Simulation summary

Compound & System & Method & Diagonal element of the isotropic on-site force-constant matrix of Si [eV/Å²] \\
\hline
ZnSe & substitutional silicon impurity at the zinc site, charge +2 & r2SCAN & 13.3 \\